Calculated properties

Crystal; Space group; System; Theory; Remark; Result
Zr₆Mn₇; C2/m; -; DFT-r2SCAN; the magnetic order is undecided; "largest atomic moment 3.38 μB; magnetisation 0.34 T; size of the spin polarisation at Fermi level 10 %"
LaTa2NbN6; I-4m2; -; DFT-r2SCAN; -; "density 7.96 g/cm³; energy above competing phases 142 meV/atom; cohesive energy 6.71 eV/atom"
SrRu₂O₄; P4/mmm; -; DFT-r2SCAN; -; volume 13.6 Å³/atom
TiReO4; I41md; -; DFT-r2SCAN; -; bulk modulus 266 GPa
Hf2Si; I4/mcm; (110) surface; DFT-r2SCAN; -; surface energy 2.66 J/m2
CaCoCrWSe₆; P1; -; DFT-r2SCAN; the magnetic order is undecided; "largest atomic moment 3.03 μB; magnetisation 0.17 T; size of the spin polarisation at Fermi level 15 %; lead of parallel spins over the best other order -15 meV per magnetic atom"
Mn₂InTiTe₅; P1; -; r²SCAN+rVV10; -; calculated band gap 0.00 eV
skutterudite-type FeAs₃; -; -; DFT-r2SCAN; -; "shear modulus 78 GPa; Young's modulus 188 GPa"
TaVI₆; P4₂/m; -; r²SCAN+U+rVV10; -; density 5.40 g/cm³
NaTi2Ge2NOF18; P21; start: r²SCAN; G0W0 from r²SCAN; -; "least direct gap by G0W0 from r2SCAN 8.11 eV; excess of the least direct gap over the band gap by G0W0 from r2SCAN 0.01 eV"
boron orthophosphate; C222₁; -; DFT-r2SCAN; -; energy of formation -2.46 eV/atom
K₁₀MgSc₈GeS₂₀(010) surface; P2/m; -; DFT-r2SCAN; may be polar; surface energy 0.38 J/m2
Ca₃Zn₃Sc₂S₉; C2/c; -; DFT-r2SCAN; -; net moment 0.00 μB/atom
VPt2Al3; P-3m1; -; DFT-r2SCAN; the magnetic order is undecided; "largest atomic moment 2.14 μB; magnetisation 0.01 T; size of the spin polarisation at Fermi level 11 %"
Ba4Mn6BiSbAs6; Immm; -; DFT-r2SCAN; -; "largest atomic moment 4.01 μB; magnetisation 0.00 T; size of the spin polarisation at Fermi level 0.00 %; lead of parallel spins over the best other order -396 meV per magnetic atom"
Bi₂MgHfO₈; Imm2; -; DFT-HSE06; -; calculated least direct gap 1.21 eV
Mg4NiMn3O8; R-3m; -; r²SCAN+U; -; volume 9.9 Å³/atom
CsCrN₂; Fd3̄m; -; DFT-r2SCAN; -; volume 17.2 Å³/atom
FePd2; Cmmm; -; DFT-r2SCAN; -; "largest atomic moment 3.40 μB; magnetisation 1.07 T; size of the spin polarisation at Fermi level 59 %; lead of parallel spins over the best other order 42 meV per magnetic atom"
AgInI2; P-421m; -; DFT-HSE06; -; calculated band gap 1.84 eV
Pt₂Al₃Si; R3m; -; DFT-r2SCAN; -; volume 16.7 Å³/atom
Lu2MgZrN4; I4/mmm; -; DFT-r2SCAN; -; "density 8.70 g/cm³; cohesive energy 6.22 eV/atom"
Co₂Te₃; R3̄; -; DFT-PBEsol; -; "shear modulus 46 GPa; Young's modulus 118 GPa"
CuAl2SiTe6; R-3m; -; r²SCAN+rVV10; -; net moment 0.00 μB/atom
RuNb2O7; P63/mmc; -; r²SCAN+rVV10; -; net moment 0.00 μB/atom
LiV₂S₄; F4̄3m; -; r²SCAN+rVV10; -; net moment 0.43 μB/atom
PtSi₂As₄; C2/m; -; r²SCAN+rVV10; -; calculated least direct gap 1.09 eV
Zn3MnVN4; P1; -; DFT-r2SCAN; -; energy of formation -0.46 eV/atom
LiFeRh₄Al₆; P3̄m1; double counting: fixed, bands: pbesol, kelvin: 600; PBEsol+DMFT at 600 K with a fixed double counting, paramagnetic; -; "paramagnet's gap by DMFT 0.0 eV; mass enhancement by DMFT 1.42; electronic heat capacity coefficient γ by DMFT, per formula unit 17.8 mJ/(mol K²); paramagnet's largest lasting local moment along one axis by DMFT 0.58 μB; largest instantaneous local moment along one axis by DMFT 1.74 μB"
InWO; P3̄; -; DFT-r2SCAN; -; volume 16.9 Å³/atom
Mn₂Cu₃Ga; R3̄m; -; DFT-r2SCAN; -; "largest atomic moment 4.11 μB; magnetisation 0.00 T; size of the spin polarisation at Fermi level 0.00 %; lead of parallel spins over the best other order -209 meV per magnetic atom"
Pt₂ZnGa; I4/mmm; -; DFT-r2SCAN; -; volume 14.4 Å³/atom